crystal, symmetry, method, remark, mixing energy relative to Al2AsSb and Al2PSb in the Cm structure [meV per atom]
monoclinic ordered AlAs0.25P0.25Sb0.5, Cm, revPBE, doubtful: it includes the strain energy of another functional's geometry, 1.834